Simulation summary

At the rVV10 level, SnHfTa₂S₈ in No. 10 shows a formation energy of -1.08 eV per atom.
According to PET-OMAD-S (machine-learned potential), Pt₂AgZn in No. 47 has a formation energy of -0.23 eV per atom.
According to MACE-MPA-0 (machine-learned potential), HfMoSi4C6 in Pmm2 has a formation energy of -0.10 eV per atom.
According to OFR2, TiRuGe in No. 187 has a formation energy of -0.49 eV per atom.
According to HSE06, AlLaAg₂ in No. 166 has a formation energy of -0.32 eV per atom.
According to LDA, B2Al2NAs3 in C2 (remark: doubtful: it includes the strain energy of another functional's geometry) has a formation energy of -0.28 eV per atom.
According to HSE06, WPd₃ in No. 139 has a formation energy of -0.05 eV per atom.
According to PBEsol, RbIrS₂ in No. 166 has a formation energy of -0.75 eV per atom.
At the SevenNet-0 (machine-learned potential) level, CsPdI3 in C2/m (remark: doubtful: it relaxed to a cell whose proportions differ from the given one's by over 8%) shows a formation energy of -0.94 eV per atom.
At the HSE06 level, NbSi₂ in No. 63 shows a formation energy of -0.46 eV per atom. As measured, NbSi2 (P6222) has a formation enthalpy of -138 kJ/mol (298 K).
According to r2SCAN+D3(BJ)-ATM, In₂ScAlAs₄ in No. 160 (remark: doubtful: it includes the strain energy of another functional's geometry) has a formation energy of -0.58 eV per atom.
According to WC, Co₄HfZrGe₄ in No. 65 (remark: doubtful: it includes the strain energy of another functional's geometry) has a formation energy of -0.50 eV per atom.